## amorphous In-Ga-Zn oxide (In:Ga:Zn = 3:2:1), Ga atom (with a share of the trapped electrons; neighbours O at 1.89, 1.90 and 1.93 Å; nearest metal Zn at 2.53 Å; 1.65 Å from the defect) at an O vacancy (charge 0; the missing O was bonded to 1 In, 1 Ga and 1 Zn; nearest metals Zn at 1.5 Å, Ga at 1.7 Å, In at 2.5 Å, In at 3.1 Å and Ga at 3.4 Å)
HSE06 on r2SCAN geometries results
remark: such values missed their lab check; a learned potential made the glass
C_Q(⁷¹Ga): -18.3 MHz
EFG asymmetry parameter η: 0.16

## a-InGaZnO (In:Ga:Zn = 1:4:1), O atom (neighbours Ga at 1.81 Å (which has 4 O), Zn at 1.93 Å (4 O), Ga at 2.02 Å (4 O); 2.62 Å from the defect) at interstitial H (charge -1; as H on metal; nearest metals Ga at 1.6 Å, Zn at 2.7 Å, Ga at 3.1 Å, Ga at 3.2 Å and Zn at 3.3 Å)
LAK ΔSCF on r2SCAN geometries results
remark: not checked against measurements; a learned potential made the glass; usually not the lowest form at this charge; without the cell's charged background, about 0.2 eV higher per unit of positive charge
O 1s XPS binding energy shift vs. the mean over O atoms in the defect-free film: -0.52 eV

## Cd-substituted γ-InSe (R3m, 3.12% Cd on the In site, 5.3×10²⁰ cm⁻³), layered bulk, q = 0 dopants in a periodic supercell, site adjacent to 3 Se and 1 In on the −z side of its layer, cell fixed at the host r2SCAN+rVV10 lattice, dopant site 3m, spin-orbit coupling not included
LAK on r2SCAN+rVV10 geometries results
remark: not checked against measurements; another form is close in energy, and other methods may prefer it
change in VBM energy due to doping, with the host atom cores as reference: 0.079 eV
spectral weight P_Km(k) of the valence band edge state: 95 %
percentage contribution of cadmium to the valence band maximum (VBM): 2.1 %
conduction-band shift ΔE_c relative to the undoped crystal, aligned at the host cores: 0.055 eV
Bloch spectral weight of the CB edge: 98 %
fraction of the conduction band edge state on cadmium: 0.7 %

## a single W adatom at a close-packed step of Au(100)
PBEsol results
remark: the same calculation in r2SCAN+rVV10 missed its lab check on metal adatoms; the adatom is metastable, as it's lower once it enters or rearranges the surface
energy change on adsorbing a free atom at the step's foot (negative if bound): -5.066 eV

## cubic diamond (C), substitutional S impurity, charge +1, spin 1/2, about C3v symmetry, nucleus: C with 4 C at 1.53 to 1.55 Å, 3.9 Å from the atom with the most spin, mean of 6 alike
HSE06 results
¹³C isotropic hyperfine parameter a_iso: 7.24 MHz
b(¹³C) (where A∥ = a + 2b): 0.54 MHz
net unpaired spin inside the atomic Voronoi polyhedron: 0.005 electrons
PAW-sphere s spin population of the atom: 0.001 electrons
p-orbital spin population in the atom's PAW sphere: 0.002 electrons

## F diffusion along the Σ5 (001) twist grain boundary in fcc Ir
PBEsol results
remark: the same calculation in r2SCAN missed its lab check
Q along [310] (formation + migration): 2.31 eV
Q along [-130] (formation + migration): 2.32 eV
change in diffusion activation energy from bulk to boundary (direction of lowest activation energy): -0.96 eV
Q_gb,min − Q_bulk + E_seg: -2.45 eV

## a-InZnO (In:Zn = 1:3), Zn atom (bonded to 4 O; 2.47 Å from the defect) at interstitial H (charge +1; as a hydroxyl; nearest metals Zn at 2.4 Å, Zn at 2.4 Å, Zn at 2.5 Å, Zn at 2.5 Å and In at 3.0 Å)
r2SCAN results
remark: such values missed their lab check; a learned potential made the glass; includes a lasting rearrangement of the glass
nuclear quadrupole coupling constant C_Q of ⁶⁷Zn: 33.1 MHz
EFG asymmetry parameter η: 0.65

## Si2CN4 in Aea2, La on C's site
DD-RSH-CAM results
remark: a further charge may be stable; this method missed its lab check
upper limit of the stable charge-state range: 3 e

## nonpolar layered hexagonal AlN with its layers kept flat and 16.7% of its cation sites taken by Y in unbroken chains along c, fully relaxed Al40Y8N48 supercell
r2SCAN results
remark: not checked against measurements
energy difference from the wurtzite phase, E − E_wurtzite: 311.3 meV per formula unit

## an As vacancy near the interface of pseudomorphic In0.5Al0.5As on In0.5Ga0.5As(001), 5.1 Å into the In0.5Al0.5As from interface 1, at a site bonded to 2 Al + 2 In
r2SCAN results
remark: one site in one model; includes a wider rearrangement of the stack; the same calculation in HSE06 missed its lab check
effective Hubbard correlation energy U of the defect at charge -1: 0.56 eV

## Ru in P63/mmc, randomly placed Ge atoms on Ru sites, concentration of 12.0 per 100 host sites
r2SCAN on PBEsol geometries results
approx. Ru share of PDOS(E_F): 98 %
approx. Ge share of PDOS(E_F): 2 %

## amorphous Al2O3 film on amorphous InGa3Zn2O8, O atom (bonded to 1 S at 1.67 Å and 2 Al at 1.93 to 1.99 Å; bonded to the added S; 0.1 Å into the amorphous InGa3Zn2O8 from the interface) at an O vacancy with added S (charge +2; 1.4 Å into the amorphous InGa3Zn2O8 from the interface) in a stack
HSE06 ΔSCF results
remark: atoms' shifts narrowly missed their lab check; one small model of the interface; includes a wider rearrangement of the stack; an unsure alignment; atoms move off their sites
oxygen 1s binding energy minus its average over the interior of the amorphous InGa3Zn2O8 lacking the defect: 2.04 eV

## zirconium boride ZrB2 in P6/mmm, Ag diffusing by the vacancy mechanism, substituting for Zr, as a complex with a vacant Zr site
RPBE on r2SCAN geometries results
remark: the same calculation in r2SCAN missed its lab check; may not be converged with the cell's size
extrinsic diffusion activation energy (fixed vacancy concentration): 4.52 eV

## gas-phase protonolysis of the Cp ligand of Ir(cod)Cp by N2H4, forming Ir(NH2NH)(cod) and CpH, cod: 1,5-cyclooctadiene
PBE0-D3(BJ)//ωB97X-D3(BJ) results
remark: the same calculation in ωB97M-V missed its lab check on transition metals' reaction enthalpies
Δ_rH(298 K): 143.9 kJ mol⁻¹

## V_O defect in amorphous In-Ga-Zn oxide, In/Ga/Zn = 4/2/3, independent structural model 6 with 168 atoms
HISS + transition-state theory with r2SCAN prefactors results
remark: a learned potential made the glass; not checked against measurements; corrected for the glass's own relaxation
common logarithm of the defect's diffusion coefficient in cm² s⁻¹, charge state +2, 100 °C: -17.8

## hydroxylated monoclinic ZrO2(-111), with 4.5 bridging OH per nm², N atom (bonded to 2 H and N, and to Zr of the surface) of intact adsorbed N2H4, coverage 0.75 per nm²
r2SCAN ΔSCF on r2SCAN+rVV10 geometries results
remark: its lab check passed, but had no case like this
N 1s binding energy (referenced to the vacuum level of the adsorbate-free surface, calibrated to one measured line): 405.50 eV

## aluminum phosphide AlP in F-43m, cleavage on the (111) plane, interlayer spacing 2.37 Å at the cut, Al termination on one face and P on the other
PBEsol on rescaled r2SCAN geometries results
remark: not checked against measurements
ideal cleavage strength (rigid separation, estimated at the opening where the r2SCAN stress peaks): 20.8 GPa

## a-GaZnO (Ga:Zn = 1:1), Zn atom (bonded to 5 O; to 4 O without the defect; 2.56 Å from the defect) at interstitial H (charge -1; as a hydroxyl; nearest metals Zn at 2.6 Å, Ga at 2.6 Å, Zn at 2.7 Å, Zn at 2.8 Å and Ga at 2.9 Å)
r2SCAN results
remark: such values missed their lab check; a learned potential made the glass; metals trap two of the electrons
nuclear quadrupole coupling constant C_Q of ⁶⁷Zn: -21.8 MHz
EFG asymmetry parameter η: 0.45

## silicon (111) surface, initially bare with a (2×2) adatom and rest-atom structure, with 15.6 × 10¹⁴ F atoms/cm² adsorbed, removal of one surface atom as SiF3(g), 1.53 nm² surface cell
RPBE//r2SCAN+rVV10 results
remark: not checked against measurements; a rebuilt layer, which a real surface needn't reach; an upper bound
removal energy at the easiest site found, with any ligands taken from the surface: 2.19 eV

## substitutional Zr on the Rh site at the Σ3 (112)[1-10] symmetric tilt grain boundary of CsCl-type RhAl, 1 solute atom per 0.87 nm²
PBEsol results
remark: not checked against measurements
solute-induced change in the work of separation per solute atom in the Rice-Wang model, lowest-energy site on either fracture surface (negative = embrittling): -1.64 eV

## 2H-WS2 in P63/mmc, Ti atom occupying a W lattice site, overall spin moment 1 μB when the defect charge is -1, 0 μB when it is -2
r2SCAN results
remark: an unsure charge correction
ΔQ in the one-dimensional configuration coordinate diagram (-1/-2): 0.49 amu^½ Å
largest atomic displacement between the -1 and -2 charge states: 0.02 Å

## a-GaZnO (Ga:Zn = 2:1), H atom (of a hydroxyl; nearest O at 1.000 and 1.60 Å; its O has Ga at 1.90 Å (which has 4 O), Zn at 2.11 Å (5 O), Zn at 2.14 Å (5 O)) at interstitial H (charge +1; as a hydroxyl; nearest metals Ga at 2.3 Å, Zn at 2.4 Å, Ga at 2.5 Å, Ga at 2.5 Å and Zn at 2.6 Å)
r2SCAN results
remark: such values missed their lab check, which had only other elements; a learned potential made the glass
²H quadrupole coupling constant C_Q: 0.187 MHz
EFG asymmetry parameter η: 0.13

## Pca2₁ ZrO2 with 6.25% Sr on cation sites, compensated by vacancies on 3.12% of O sites, (001) film, +2% biaxial strain, one Zr30Sr2O62 SQS, lowest-barrier unconstrained switching path found, 32 f.u.
HSE06 on r2SCAN+rVV10 geometries results
remark: not checked against measurements
switching barrier E_b: 39.0 meV per formula unit

## hydroxylated (0001) slab of hexagonal La2O3 bearing 10.0 OH per square nanometer of surface, reaction O-La(iPrCp)2* + H2O → O-La(iPrCp)(OH)* + iPrCpH (co-reactant's ligand exchange; following O-H* + La(iPrCp)3 → O-La(iPrCp)2* + iPrCpH; the grafted La is bonded to one O and two OH of the surface), 1.20 nm² surface cell
r2SCAN+rVV10 results
remark: this method missed its lab check on barriers; the barrier may be largely the molecule's release from another site
transition-state energy relative to the adsorbed state: 0.79 eV
E_TS relative to separated reactants: -0.01 eV
E_a,rev (from adsorbed products): 0.14 eV